According to HSE06, La$_3$AsTe$_2$ [P$\bar{3}$m1] has a bandgap calculated with spin–orbit coupling (SOC) of 0.00 eV.

At the r2SCAN+rVV10 level, BaYAu$_2$Sb$_2$ [P$\bar{3}$m1] shows a bandgap calculated with spin–orbit coupling (SOC) of 0.00 eV.

According to r²SCAN, Ca4IrSn8 [Pmm2] has a bandgap calculated with spin–orbit coupling (SOC) of 0.00 eV.

At the r²SCAN level, Sr2CaLaPt [P4/mmm] shows a bandgap calculated with spin–orbit coupling (SOC) of 0.00 eV.